{"formula": "SmCuSn", "sg": "P6_3mc", "case": "free carriers (electrons)", "xc": "r2SCAN with spin–orbit coupling", "remark": "The undoped crystal's own electrons and holes change the coefficient by 10 μV/K or more up to 10²¹ per cm³ at 300 K, up to 10²¹ at 600 K and up to 10²¹ at 900 K, and the second set's often at heavier doping and lower temperature too. Those values hang on the overlap, and on giving electrons and holes the same relaxation time. r2SCAN can close a real gap. In the DFT code and without spin-orbit coupling, HSE06 gives these bands no gap", "300 K Seebeck coefficient when doped to 1e+18 carriers per cubic centimeter [μV K⁻¹]": -18, "300 K Seebeck coefficient when doped to 1e+19 carriers per cubic centimeter [μV K⁻¹]": -18, "300 K Seebeck coefficient when doped to 1e+20 carriers per cubic centimeter [μV K⁻¹]": -18, "300 K Seebeck coefficient when doped to 1e+21 carriers per cubic centimeter [μV K⁻¹]": -19}
{"formula": "Bi4MgO8", "sg": "P-1", "case": "p-type transport", "xc": "HSE06 with spin–orbit coupling", "300 K Seebeck coefficient when doped to 1e+18 carriers per cubic centimeter [μV K⁻¹]": 614, "300 K Seebeck coefficient when doped to 1e+19 carriers per cubic centimeter [μV K⁻¹]": 417, "300 K Seebeck coefficient when doped to 1e+20 carriers per cubic centimeter [μV K⁻¹]": 231, "300 K Seebeck coefficient when doped to 1e+21 carriers per cubic centimeter [μV K⁻¹]": 92}
{"formula": "Ba2Sr(BO3)2", "sg": "C2/m", "case": "electrons", "xc": "HSE06 with spin–orbit coupling", "300 K Seebeck coefficient when doped to 1e+18 carriers per cubic centimeter [μV K⁻¹]": -438, "300 K Seebeck coefficient when doped to 1e+19 carriers per cubic centimeter [μV K⁻¹]": -245, "300 K Seebeck coefficient when doped to 1e+20 carriers per cubic centimeter [μV K⁻¹]": -88, "300 K Seebeck coefficient when doped to 1e+21 carriers per cubic centimeter [μV K⁻¹]": -22}
{"formula": "BiInSe3", "sg": "R3m", "case": "free carriers (electrons)", "xc": "r2SCAN with spin–orbit coupling", "remark": "The undoped crystal's own electrons and holes change the coefficient by 10 μV/K or more up to 10¹⁸ per cm³ at 600 K and up to 10¹⁹ at 900 K, and the second set's often at heavier doping and lower temperature too. Those values hang on the gap, and on giving electrons and holes the same relaxation time. r2SCAN usually makes a gap too narrow. HSE06 gives these bands a gap of 0.64 eV", "300 K Seebeck coefficient when doped to 1e+18 carriers per cubic centimeter [μV K⁻¹]": -347, "300 K Seebeck coefficient when doped to 1e+19 carriers per cubic centimeter [μV K⁻¹]": -160, "300 K Seebeck coefficient when doped to 1e+20 carriers per cubic centimeter [μV K⁻¹]": -63, "300 K Seebeck coefficient when doped to 1e+21 carriers per cubic centimeter [μV K⁻¹]": -39}
{"formula": "CdTe", "case": "p-type transport", "xc": "r2SCAN with spin–orbit coupling", "remark": "The undoped crystal's own electrons and holes change the coefficient by 10 μV/K or more up to 10¹⁸ per cm³ at 900 K, and the second set's often at heavier doping and lower temperature too. Those values hang on the gap, and on giving electrons and holes the same relaxation time. r2SCAN usually makes a gap too narrow. HSE06 gives these bands a gap of 1.28 eV", "300 K Seebeck coefficient when doped to 1e+18 carriers per cubic centimeter [μV K⁻¹]": 468, "300 K Seebeck coefficient when doped to 1e+19 carriers per cubic centimeter [μV K⁻¹]": 274, "300 K Seebeck coefficient when doped to 1e+20 carriers per cubic centimeter [μV K⁻¹]": 108, "300 K Seebeck coefficient when doped to 1e+21 carriers per cubic centimeter [μV K⁻¹]": 32}
{"formula": "Ba5TeSe4", "sg": "Immm", "case": "p-type transport", "xc": "r2SCAN with spin–orbit coupling", "300 K Seebeck coefficient when doped to 1e+18 carriers per cubic centimeter [μV K⁻¹]": 499, "300 K Seebeck coefficient when doped to 1e+19 carriers per cubic centimeter [μV K⁻¹]": 309, "300 K Seebeck coefficient when doped to 1e+20 carriers per cubic centimeter [μV K⁻¹]": 158, "300 K Seebeck coefficient when doped to 1e+21 carriers per cubic centimeter [μV K⁻¹]": 59}
{"formula": "Cu2ZnSnS4", "sg": "I-4", "case": "free carriers (electrons)", "xc": "HSE06 with spin–orbit coupling", "300 K Seebeck coefficient when doped to 1e+18 carriers per cubic centimeter [μV K⁻¹]": -277, "300 K Seebeck coefficient when doped to 1e+19 carriers per cubic centimeter [μV K⁻¹]": -111, "300 K Seebeck coefficient when doped to 1e+20 carriers per cubic centimeter [μV K⁻¹]": -33}
{"formula": "La6BO6N3", "sg": "Cmcm", "case": "holes", "xc": "HSE06 with spin–orbit coupling", "300 K Seebeck coefficient when doped to 1e+18 carriers per cubic centimeter [μV K⁻¹]": 672, "300 K Seebeck coefficient when doped to 1e+19 carriers per cubic centimeter [μV K⁻¹]": 474, "300 K Seebeck coefficient when doped to 1e+20 carriers per cubic centimeter [μV K⁻¹]": 276, "300 K Seebeck coefficient when doped to 1e+21 carriers per cubic centimeter [μV K⁻¹]": 71}
{"formula": "Nd2Pt2O7", "sg": "Fd-3m", "case": "electrons", "xc": "DFT-HSE06", "300 K Seebeck coefficient when doped to 1e+18 carriers per cubic centimeter [μV K⁻¹]": -542, "300 K Seebeck coefficient when doped to 1e+19 carriers per cubic centimeter [μV K⁻¹]": -346, "300 K Seebeck coefficient when doped to 1e+20 carriers per cubic centimeter [μV K⁻¹]": -161, "300 K Seebeck coefficient when doped to 1e+21 carriers per cubic centimeter [μV K⁻¹]": -43}
{"formula": "2H-GaSb", "case": "free carriers (electrons)", "xc": "r2SCAN with spin–orbit coupling", "remark": "The undoped crystal's own electrons and holes change the coefficient by 10 μV/K or more up to 10¹⁸ per cm³ at 600 K and up to 10¹⁹ at 900 K, and the second set's often at heavier doping and lower temperature too. Those values hang on the gap, and on giving electrons and holes the same relaxation time. r2SCAN usually makes a gap too narrow. HSE06 gives these bands a gap of 0.50 eV", "300 K Seebeck coefficient when doped to 1e+18 carriers per cubic centimeter [μV K⁻¹]": -292, "300 K Seebeck coefficient when doped to 1e+19 carriers per cubic centimeter [μV K⁻¹]": -120, "300 K Seebeck coefficient when doped to 1e+20 carriers per cubic centimeter [μV K⁻¹]": -75}
{"formula": "Ca3Ti2O7", "sg": "I4/mmm", "case": "p-type transport", "xc": "r2SCAN with spin–orbit coupling", "300 K Seebeck coefficient when doped to 1e+18 carriers per cubic centimeter [μV K⁻¹]": 616, "300 K Seebeck coefficient when doped to 1e+19 carriers per cubic centimeter [μV K⁻¹]": 418, "300 K Seebeck coefficient when doped to 1e+20 carriers per cubic centimeter [μV K⁻¹]": 223, "300 K Seebeck coefficient when doped to 1e+21 carriers per cubic centimeter [μV K⁻¹]": 70}
{"formula": "GeO", "sg": "Pca2_1", "case": "free carriers (electrons)", "xc": "HSE06 with spin–orbit coupling", "300 K Seebeck coefficient when doped to 1e+18 carriers per cubic centimeter [μV K⁻¹]": -592, "300 K Seebeck coefficient when doped to 1e+19 carriers per cubic centimeter [μV K⁻¹]": -396, "300 K Seebeck coefficient when doped to 1e+20 carriers per cubic centimeter [μV K⁻¹]": -217, "300 K Seebeck coefficient when doped to 1e+21 carriers per cubic centimeter [μV K⁻¹]": -87}